Calculated properties

At the ensemble Monte Carlo (on r²SCAN's valleys corrected by HSE06) level, hexagonal ZnSe (bands: hse06, direction: fastest, kelvin: 300, field: 100, length: 50) shows a mean velocity of electrons over their first 50 nm at 100 kV/cm of 3.52 10⁷ cm/s and an electron mobility along the field by Monte Carlo of 890 cm²/(V s).